monoclinic Nd5NSe4 in C2/m, No. 12, (151) slab | r2SCAN | surface energy: 0.59 J/m2
NiGa2 in Im-3m, (321) surface, no spin | r2SCAN | electron work function: 4.40 eV
orthorhombic Li2HgSn2F12 in Cmm2, No. 35 | r2SCAN+rVV10 | computed electronic band gap: 3.68 eV
orthorhombic CsBa4Ag4 in Pmmn, No. 59 | r2SCAN+rVV10 | E_f: -0.19 eV/atom
cubic Ru2VIn in Fm-3m, No. 225, (211) slab | r2SCAN+rVV10 | surface energy: 2.66 J/m2
Ca3Pt2 in C2/m | r2SCAN | bulk modulus K: 50 GPa
monoclinic Sc5AlN6 in C2/m, No. 12 | HSE06 | computed smallest direct gap: 2.46 eV
BaTaReO3(PO4)2 in R3 | r2SCAN (remark: the magnetic order is undecided) | net magnetic moment μ: 0.12 μ_B/atom